Simulation summary

| crystal | case | method | remark | result |
|---|---|---|---|---|
| monoclinic HfO$_{2}$(001) slab confined between the (001) faces of two Ti$_{3}$AlC electrodes | Al atom (bonded to 8 Ti at 2.69 to 2.86 Å and 1 Hf at 3.00 Å; in the electrode's outer plane) in a stack | PBEsol ΔSCF on r2SCAN geometries | atoms' shifts narrowly missed their lab check; one small model of the interface; the stack's own moments are left out | Al 2p XPS peak position in binding energy (E$_{F}$ = 0, calibrated to one measured peak) 71.92 eV |
| gaseous IrO2Br | name: bromodioxoiridium | binary-encounter-Bethe (BEB) theory on Hartree-Fock orbitals with an ωB97M-V threshold | not checked against measurements; Hartree-Fock's electronic state may differ from DFT's | total electron ionization cross section at 12 eV 0.177 Å²; total electron ionization cross section at 15 eV 0.980 Å²; total electron ionization cross section at 20 eV 2.99 Å²; total electron ionization cross section at 30 eV 6.24 Å²; total electron ionization cross section at 50 eV 9.15 Å²; total electron ionization cross section at 70 eV 9.97 Å² |
| gaseous GaClI | name: chloroiodogallium | B2GP-PLYP-D3(BJ)//ωB97X-D3(BJ) | not checked against measurements; probably a little low, as the bonds to iodine come out too short | E(neutral) − E(anion) with both at the neutral equilibrium geometry 2.36 eV; anion vertical detachment energy 3.47 eV |
| clean (0001) facet of Ru | reaction Ru(EtCp)2 → C14H17Ru* + H* (by C-H scission; Ru(EtCp)2 = bis(ethylcyclopentadienyl)ruthenium) at a full inhibitor layer of 1,2,4-triazole (bound by triazole → C2H3N3*; 3.8 per nm²), supercell area 1.57 nm², p$_{gas}$ = 10 Pa | transition-state theory on r2SCAN+rVV10 | not checked against measurements; an unconfirmed saddle; assumes that the H is carried off; the inhibitors move aside, over an unknown barrier; with estimated vibrations | log10 of the net rate per site in s⁻¹ at 150 °C, for this reaction in the absence of competing ones 0.0; log10 of the net rate per site in s⁻¹ at 250 °C, for this reaction in the absence of competing ones -0.3; log10 of the net rate per site in s⁻¹ at 350 °C, for this reaction in the absence of competing ones -0.5 |
| wurtzite AlN with 8.33% Ca and 8.33% Hf on the cation sublattice | (0001) film, +3% epitaxial strain, one Al$_{40}$Ca$_{4}$Hf$_{4}$N$_{48}$ SQS supercell | DFT-PBEsol | not checked against measurements | c-axis longitudinal speed of sound under open-circuit conditions 8.07 km/s |
| interstitial H at the Σ3 (112)[1-10] symmetric tilt grain boundary in CsCl-type NiAl | one solute atom per 0.80 nm² | DFT-PBEsol | not checked against measurements | free-surface minus interface segregation energy per solute atom (Rice-Wang, negative = embrittling), with the most stable site on either fracture surface -0.88 eV |
| Se vacancy with added N near the interface of amorphous HfO2 on monolayer WSe2 | 1.6 Å from interface 1, on the WSe$_{2}$ monolayer side | HSE06+D3(BJ) | one site in one model; this method missed its lab check | (0/-1) charge transition level above the VBM of monolayer WSe$_{2}$ 0.31 eV |
| amorphous SiN:H containing 20 at.% hydrogen (modeled as Si$_{44}$N$_{62}$H$_{26}$) | one HF molecule, guest in the most stable position of one cell, its centre 2.1 Å from the nearest atom of the empty glass, nearest guest–host pair H–N at 1.70 Å | rev-vdW-DF2 on r2SCAN+rVV10 geometries | not checked against measurements; the glass is a bond-switching model; for the intact gas, which may also react with the glass | dissolution energy (referenced to the free gas, negative if favorable) -0.65 eV |